Computed values

Co₂Zr₂HfSc₂ [P1], +2% uniaxial strain along [100], other dimensions held | DFT (r2SCAN) | calculated energy band gap 0.0 eV
GaCoFeV [F4̄3m], -1.6% uniaxial strain along [001] | PBEsol+SOC | DOS within ~0.2 eV of E_F 0.813 states/eV per atom | largest local magnetic moment (spin contribution) 0.537 μ_B | largest absolute orbital contribution to an atom's magnetic moment 0.009 μ_B